Calculations on N substituting for O (1-fold site) in BaH5O3Br (P4/nmm) (1 in 12) with HISS (remark: doubtful: the result may have an error that comes from the set-up or the analysis) yield a largest atomic spin magnetic moment of 0.303 μB.
Calculations on tetragonal NiRb2Br4Cl2(101) surface (I4/mmm, No. 139) (11.6 Å thick layer) with PBEsol yield an electron affinity (EA) of 5.7 eV.
With HSE12, we obtain for hexagonal PdPt(11-20) surface (P-6m2, No. 187) (12.2 Å thick layer) a vacuum work function of 5.0 eV.
Calculations on Sn_{As} (site 2 of 4) in triclinic AlGa6As4Sb3 (P1, No. 1) (1 in every 8 substituted) with r²SCAN yield a substitutional energy of 1.4 eV.
With HSE06, we obtain for neutral Li_{i} in tetragonal NpLi4O5 (I4/m, No. 87) (cell size N_atoms = 30) (remark: doubtful) a calculated widest band gap in the vicinity of the Fermi level of 1.338 eV.
Calculations on a neutral V-on-Ni antisite (next to 8 Ni, 2 Si and 2 V) in VNi6Si (P4/mmm) (32-atom cell) with r²SCAN yield a D(E) averaged from about 0.4 eV below to about 0.4 eV above EF of 0.788 states/eV per atom.
With PET-OMat-S+D3(BJ) (machine-learned potential), we obtain for a 2D form of monoclinic TiZrHfS6 (Cm, No. 8) (1L nanosheet) a formation enthalpy of -1.5 eV atom⁻¹.
With PBEsol, we obtain for the (010) surface of Rh4NiZn (C2/m) (15.7 Å film) a γ_surf of 2.8 J/m².